DFT results

formula & space group & case & theory & result \\
\hline
NaAg2AlCl6 & R3 & +0.8% biaxial strain in the (10-10) plane & HSE06 & calculated min. direct gap 4.370 eV \\
SrLiTeF & P4/nmm & - & mBEEF & calculated min. direct gap 3.391 eV \\
MgNa$_{2}$SnS$_{4}$ & I-4, No. 82 & - & DSH & calculated min. direct gap 4.482 eV \\
C$_{16}$H$_{2}$Br$_{2}$F$_{10}$N$_{4}$ & P-1, No. 2 & external pressure of 6 GPa & HISS & calculated min. direct gap 2.814 eV; hole effective mass m$_{h}$* harmonically averaged over directions 1.768 m0 \\
InAlB$_{2}$N$_{4}$ & I-42m, No. 121 & - & DD-r²SCANH & calculated min. direct gap 4.610 eV \\
BaSrCu2S2F2 & P4mm & - & DD-r²SCANH & calculated min. direct gap 3.220 eV \\
alpha-perfluoromethane & C2/c, No. 15 & - & SOGGA & calculated min. direct gap 9.395 eV \\
InGa$_{6}$P$_{4}$Sb$_{3}$ & Cm, No. 8 & +1.5% uniaxial strain parallel to [010] & r2SCAN & calculated min. direct gap 0.430 eV \\
SnSb$_{2}$Te$_{4}$ & R-3m, No. 166 & -0.75% uniaxial strain parallel to [1-100] & evGW0@r²SCAN & calculated min. direct gap 0.414 eV \\
C$_{4}$H$_{12}$I$_{6}$O$_{4}$Ta$_{2}$ & P-1, No. 2 & - & rVV10 & calculated min. direct gap 1.453 eV \\
C$_{2}$N$_{4}$O$_{4}$Te$_{3}$ & C2/c, No. 15 & external pressure of 3 GPa & HSE06+D3 & calculated min. direct gap 0.992 eV \\
CdH$_{12}$TeO$_{9}$ & R3, No. 146 & external pressure of 4.5 GPa & HSE06 & calculated min. direct gap 5.957 eV \\
Ag$_{2}$CdSiTe$_{4}$ & I-4, No. 82 & at the lattice parameters of Ag$_{2}$ZnSiTe$_{4}$ & HSE06 & calculated min. direct gap 1.625 eV \\
InGa$_{2}$TeSe$_{2}$ & - & 2D sheet, uniaxial strain of +2% in the sheet plane, transverse to the shortest primitive vector & HSE06@PBE & calculated min. direct gap 1.756 eV \\
CsPH & C2/m, No. 12 & - & HSE06 & calculated min. direct gap 1.528 eV; hole effective mass m$_{h}$* harmonically averaged over directions 0.625 m0 \\
SnHgSe$_{2}$ & I-42d, No. 122 & - & evGW0@r²SCAN & calculated min. direct gap 1.328 eV \\